Ni2AgAl3 [P2/m]
functional: PET-OMat-S (machine-learned potential)
volume: 13.4 Å³ per atom